orthorhombic F6MnNi2 (Cmmm) by PBE → maximum on-site magnetic moment 4.07 μB, saturation magnetization 0.32 T, FM stabilisation energy against the most favourable competing order -91 meV per magnetic atom
La3CoO6 (Cmc21) by r²SCAN+U → computed Eg (direct) 1.98 eV
tetragonal CoMgO2 (P4/mmm) by r²SCAN+U → density ρ 5.05 g/cc, energy above the convex hull of competing phases -3 meV atom⁻¹
cubic Ba2CaMoO6 (Fm-3m) by r²SCAN → G 68 GPa, E-modulus 173 GPa
monoclinic Cr2Cs2Se3 (P21/m) by PBE → maximum on-site magnetic moment 3.03 μB, saturation magnetization 0.00 T, FM stabilisation energy against the most favourable competing order -269 meV per magnetic atom
tetragonal BeOsSi (P4/nmm) by r²SCAN → density ρ 10.82 g/cc, atomization energy per atom 5.87 eV/atom
K2HfF6 (Cmcm) by r²SCAN → density ρ 4.80 g/cc, energy above the convex hull of competing phases -16 meV atom⁻¹, atomization energy per atom 5.19 eV/atom; vs measured: K2HfF6 (C2/c): density 4.76 g/cm³
orthorhombic AsCuLiO4 (Imma) by r²SCAN → density ρ 5.00 g/cc, energy above the convex hull of competing phases 43 meV atom⁻¹, atomization energy per atom 4.23 eV/atom
Li6Cu2ZnO6 (C2/m) by r²SCAN → density ρ 3.72 g/cc, energy above the convex hull of competing phases 29 meV atom⁻¹, atomization energy per atom 4.01 eV/atom
rhombohedral KO2Ti (R-3m) by r²SCAN → formation enthalpy -2.59 eV/atom
rhombohedral Cl3MnNa (R-3) by r²SCAN+rVV10 → formation enthalpy -1.86 eV/atom; vs measured: formation enthalpy -214.5 kcal/mol (298 K, solution calorimetry)
orthorhombic C4N3Ni (Fmmm) by r²SCAN, of the electrons alone, at long wavelengths → n 2.394, birefringence Δn 1.291
monoclinic Ac2NiO6Pd (P21/c) by r²SCAN+rVV10 → computed electronic band gap 1.02 eV
Nb2Co2GaSb (R3m) by r²SCAN with spin-orbit coupling → r²SCAN-calculated overall uniaxial share of spin polarisation at the conduction band edge 34 %, valley splitting Δv of the valence band edge at the r²SCAN level 0.000 meV
orthorhombic AsNOTh2 (Cmmm) by r²SCAN → formation enthalpy -2.52 eV/atom
hexagonal As3HfLa3Sb2 (P63/mcm) by r²SCAN → formation enthalpy -1.40 eV/atom
orthorhombic F2I2Ti (Immm) by HSE06 → computed electronic band gap 1.31 eV
monoclinic MnMo2O7 (C2/m) by r²SCAN+U → maximum on-site magnetic moment 4.13 μB, saturation magnetization 0.00 T, FM stabilisation energy against the most favourable competing order -1 meV per magnetic atom
monoclinic N2Pa (C2/m) by r²SCAN → density ρ 10.72 g/cc, energy above the convex hull of competing phases 92 meV atom⁻¹, atomization energy per atom 6.95 eV/atom
Ca2ReTcO6 (P21) by r²SCAN → density ρ 6.83 g/cc, atomization energy per atom 5.84 eV/atom
KSc2InSe4 (C2/m) by r²SCAN+rVV10 → atomic volume 25.3 Å³/atom
WIr3 (P63/mmc) by PBE → density ρ 21.40 g/cc, energy above the convex hull of competing phases 50 meV atom⁻¹, atomization energy per atom 7.91 eV/atom, D(EF) 0.64 per eV per atom
monoclinic F4FeO2V (Pc) by PBE → maximum on-site magnetic moment 3.83 μB, saturation magnetization 0.00 T, FM stabilisation energy against the most favourable competing order -190 meV per magnetic atom
triclinic NbS4 (P-1) by HSEsol → formation enthalpy -0.78 eV/atom